r²SCAN predicts that Mo3MnRu2 (No. 123) has a magnetization M of 0.5 μB per atom.
HISS gives ScFeSi (100) (No. 139) (slab thickness = 7.7 Å) a magnetization M of 0.7 μB per atom.
GGA-PBEsol gives MnSb2 (No. 205) a magnetization M of 1.0 μB per atom.
HLE17 gives NiCu (001) (No. 141) (slab thickness = 15.7 Å) a magnetization M of 0.1 μB per atom.
GGA-PBEsol gives FeRh3Al2 (No. 123) a magnetization M of 0.7 μB per atom.
GGA-PBEsol predicts that a (0001)-cut slab of Co3Pd (ca. 8 Å thick, outermost palladium exchanged for nickel) has a magnetization M of 1.4 μB per atom.
r²SCAN gives La2NiTiO6 (11-20) (No. 148) (slab thickness = 5.6 Å) (remark: not the ground state) a magnetization M of 0.2 μB per atom.
r²SCAN gives MnFe2PdNi2 (110) (No. 99) (slab thickness = 7.4 Å) a magnetization M of 2.0 μB per atom.
GGA-PBEsol predicts that the (101) surface of Zr2TiGa2 (P4/mbm) (8.3 Å film) has a magnetization M of 0.0 μB per atom.
HSE gives Co3Pt3Ni2 (100) (No. 71) (slab thickness = 9.1 Å) a magnetization M of 1.2 μB per atom.
GGA-PBEsol gives a (110)-cut slab of Cs2LiFeCl6 (ca. 14 Å thick, outermost chlorine exchanged for iodine) a magnetization M of 0.5 μB per atom.
HSE predicts that Tl2MnSnCl6 (10-10) (No. 148) (slab thickness = 8.6 Å) (remark: not the ground state) has a magnetization M of 0.5 μB per atom.
DFT-LDA predicts that the (0001) surface of VSn2 (P6422) (12.1 Å film) has a magnetization M of 0.3 μB per atom.
r²SCAN predicts that SmCo2B2 (No. 139) has a magnetization M of 1.1 μB per atom.
GGA-PBEsol gives a (10-10)-cut slab of Sc3Ga (ca. 11 Å thick, outermost scandium exchanged for titanium) (remark: doubtful) a magnetization M of 0.4 μB per atom.
GGA-PBEsol gives FeCoGa (100) (No. 107) (slab thickness = 7.1 Å) a magnetization M of 1.3 μB per atom.
PBEsol+SOC gives Cr3Pt5 (No. 65) a magnetization M of 1.1 μB per atom.
HSE predicts that Rh3NiGa2 (110) (No. 123) (slab thickness = 6.3 Å) has a magnetization M of 0.3 μB per atom.
r²SCAN+rVV10 gives Mn3Si4 (001) (No. 139) (slab thickness = 9.2 Å) a magnetization M of 0.2 μB per atom.
GGA-PBEsol gives La2NiPtO6 (P21/c) a magnetization M of 0.2 μB per atom.
r²SCAN gives the (110) surface of Ba2FeBiO6 (Fm-3m) (8.7 Å film) (remark: not the ground state) a magnetization M of 0.4 μB per atom.
DFT-LDA gives CsUAuSe3 (110) (No. 63) (slab thickness = 12.0 Å) a magnetization M of 0.3 μB per atom.
r²SCAN predicts that In2CrTeO8 (010) (No. 65) (slab thickness = 10.3 Å) has a magnetization M of 0.2 μB per atom.
GGA-PBEsol gives LiCeSn2 (No. 63) a magnetization M of 0.2 μB per atom.
WC gives Fe7Co (P4/mmm) a magnetization M of 2.2 μB per atom.
r²SCAN predicts that NiCo2Se4 (010) (No. 12) (slab thickness = 5.3 Å) has a magnetization M of 0.1 μB per atom.
BEEF-vdW predicts that Co3Al2B2 (100) (No. 65) (slab thickness = 7.3 Å) has a magnetization M of 0.1 μB per atom.
GGA-PBEsol gives Mn2ZnAl (No. 123) a magnetization M of 1.3 μB per atom.
r²SCAN+rVV10 gives a two-dimensional crystal of CrSeI (No. 11) (thickness of 2 layers) a magnetization M of 1.0 μB per atom.
WC predicts that NiSnO3 (0001) (No. 148) (slab thickness = 9.2 Å) has a magnetization M of 0.4 μB per atom.
LDA (VWN) gives MnSi2 (001) (No. 139) (slab thickness = 7.3 Å) a magnetization M of 0.0 μB per atom.
SOGGA predicts that Ir4Co6NiPtAl4 (No. 69) has a magnetization M of 0.6 μB per atom.